First-principles data

Crystal, Symmetry, Case, Functional, Ionization energy [eV]
Sr2ZnNBi, P21/m, "(010) surface, 8.4 Å film", hybrid DFT (HSE06), 3.80